DFT results

## Σ3 (111)[1-10] symmetric tilt grain boundary in bcc W, tension normal to the boundary at 0 K, lateral lattice fixed, 30-site bicrystal, minimum width 4.5 Å, boundary spacing 14 Å, 520 eV cutoff
r²SCAN results
mean lateral stress (at the highest normal stress, tension positive): 30.1 GPa
shear stress on the boundary plane (at the highest normal stress): 0.0 GPa